compound & space group & system & theory & remark & result \\
\hline
NaFeS2O8 & C2/m & Co substituting for Fe, 1 in 4 & PBEsol & not the ground state & total spin magnetic moment of the cell 15 μB; largest atomic spin magnetic moment 3.908 μB \\
Al4 Co3 Ni1 & No. 123 & neutral point defect V(Al) (next to 8 Co), 32-atom cell & PBEsol & doubtful & total spin magnetic moment of the cell 0.001 μB \\
Cu5 Ti1 & No. 216 & titanium-site vanadium, 1 in 4 & PBEsol & doubtful & total spin magnetic moment of the cell 1.78 μB \\
Ag2 Be1 Ge1 Se4 & No. 82 & point defect Cl(Se), 1 in 16 & r2SCAN & - & total spin magnetic moment of the cell 1 μB; largest atomic spin magnetic moment 0.221 μB \\
Ga1 In2 N6 Sc3 & No. 164 & point defect C(N) (next to 3 Ga and 3 In), 1 in 18 & r2SCAN+D3(BJ) & - & total spin magnetic moment of the cell 1 μB; largest atomic spin magnetic moment 0.350 μB \\
Ca1 Cl6 Li2 Mg1 & No. 146 & point defect Sb(Mg), 1 in 4 & PBEsol+SOC & - & total spin magnetic moment of the cell 0.949 μB; largest atomic spin magnetic moment 0.341 μB; magnitude of the largest atomic orbital magnetic moment 0.010 μB \\
ferroelectric LiTaO3 & No. 161 & point defect Te(Ta), 25% Te & rMS-RPBEl & - & total spin magnetic moment of the cell 0.997 μB; largest atomic spin magnetic moment 0.196 μB \\
O6 Pb1 Sc2 Zr1 & No. 146 & neutral point defect Zr(Sc) (site 1 of 2), 70-atom cell & r2SCAN & - & total spin magnetic moment of the cell 1 μB; largest atomic spin magnetic moment 0.144 μB \\
Zn2SiO4-V & No. 74 & point defect B(Si), 1 in 4 & r2SCAN & doubtful: the moment doesn't fit the electron count, so bands are partly filled on this k-mesh & total spin magnetic moment of the cell 0.530 μB; largest atomic spin magnetic moment 0.102 μB \\
M'-type GdTaO4 & - & point defect La(Ta), 1 in 4 & HLE17 & - & total spin magnetic moment of the cell 26 μB; largest atomic spin magnetic moment 6.673 μB \\
ilmenite CdSnO3 & No. 148 & point defect Re(Cd), 1 in 8 & AM05 & doubtful: the moment doesn't fit the electron count, so bands are partly filled on this k-mesh & total spin magnetic moment of the cell 2.555 μB; largest atomic spin magnetic moment 2.079 μB \\
As1 S6 Sb3 & - & neutral point defect V(As) in a sheet, 40-atom cell & rev-vdW-DF2 & doubtful & total spin magnetic moment of the cell 0.000 μB; largest atomic spin magnetic moment 0.000 μB \\